Simulation summary

Calculations on Be2SnPbSb4 (I-4) with vdW-DF2 yield a cell volume per atom of 31.8 A^3/atom.
Calculations on SnPbSe$_{2}$ (C2/m, No. 12) with MACE-MPA-0 (machine-learned potential) yield a cell volume per atom of 28.9 A^3/atom.
Calculations on BeNaP (P6$_{3}$/mmc, No. 194) with DFT (PBEsol) yield a cell volume per atom of 16.9 A^3/atom.
Calculations on La$_{2}$MgO$_{4}$ (Cmce, No. 64) with PET-OMat-S (machine-learned potential) yield a cell volume per atom of 14.1 A^3/atom.